elementary step CH$_3$OH* + * → CH$_3$* + OH* on Ru(10$\bar{1}$5) | r2SCAN+rVV10//rev-vdW-DF2 (remark: the same calculation in rev-vdW-DF2 missed its lab check; a lower path, on which other bonds change too, may exist) | activation barrier from the adsorbed reactant 1.24 eV | energy of the transition state relative to the gas-phase reactant 0.04 eV
TiCl$_2$(ads) → TiCl(ads) + Cl(ads) on Si-terminated C54-phase TiSi$_2$(111) | r2SCAN+rVV10//rev-vdW-DF2 (remark: the same calculation in rev-vdW-DF2 missed its lab check) | activation barrier from the adsorbed reactant 0.49 eV
the reaction chd* → cyclo[CH2CHCHCHCHCH]* + H* on Ir(111) precovered with 11.6 F per nm², 1.03 nm² cell, chd: 1,3-cyclohexadiene | optB88-vdW//rev-vdW-DF2 (remark: the same calculation in rev-vdW-DF2 missed its lab check on clean surfaces' barriers) | activation barrier from the adsorbed reactant 0.45 eV | energy of the transition state less that on the clean surface, both relative to the gas -0.70 eV
COOH_ad → CO$_2$_ad + H_ad on δ-Ni$_2$Si (100) (Ni-terminated, axes b < a < c) | RPBE//rev-vdW-DF2 | activation barrier from the adsorbed reactant 1.18 eV
elementary step MoOCl$_4$* → MoCl$_4$* + O* on Cl-covered Mo(110) with 5.3 preadsorbed Cl atoms per nm², in-plane cell area 1.12 nm² | r2SCAN+rVV10//rev-vdW-DF2 (remark: the same calculation in rev-vdW-DF2 missed its lab check on clean surfaces' barriers; the layer rearranges into a higher form than its reference, and a lower one may exist; it may split as it lands; the saddle has no imaginary mode on a rigid slab; the barrier may be too low, as DFT didn't follow the whole path) | activation barrier from the adsorbed reactant 0.41 eV | reverse activation barrier from the separately adsorbed products 1.46 eV
elementary step CF$_3$C(O)$_2$CHC(O)CF(O)O* + * → CF$_3$C(O)$_2$CHCO* + OCFO* on Cu(111) | RPBE//rev-vdW-DF2 | activation barrier from the adsorbed reactant 0.34 eV
dissociation of adsorbed CH$_3$NC(CH$_3$)NCH$_2$ into adsorbed CH$_3$NC(CH$_3$)NCH and H on the Co/Si-terminated CoSi(100) surface | optB88-vdW//rev-vdW-DF2 (remark: the same calculation in rev-vdW-DF2 missed its lab check) | activation barrier from the adsorbed reactant 0.96 eV | energy of the transition state relative to the gas-phase reactant -2.17 eV
Ta((CH$_3$)$_3$CN)(NH)* dissociation to Ta(NH)* + (CH$_3$)$_3$CN* on ε-TaN(10$\bar{1}$1) (N-terminated) | rev-vdW-DF2 (remark: this method missed its lab check; the saddle has no imaginary mode on a rigid slab) | activation barrier from the adsorbed reactant 1.29 eV